Task: estimate the HSE06 result for nitrogen vacancy near the interface of silicon (001) with Si2N2O (interface 1, depth 2.4 Å into a-Si2N2O, 3 silicon neighbors) (remark: one site in one model; the defect moves or rebonds away from this site; this method missed its lab check).
Answer: U_eff (q = 0) -0.87 eV

Task: estimate the HSE06 result for a Si monovacancy near the interface between SiO2 and Si(111) (4.7 Å on the Si side of interface 2, site bonded to 4 Si atoms) (remark: one site in one model; a nearby site is lower; a lower state of another sort isn't counted; includes a wider rearrangement of the stack; its rebonding leaves an atom further out short of a bond; not converged with the cell's size; this method missed its lab check).
Answer: U_eff (q = +1) 0.11 eV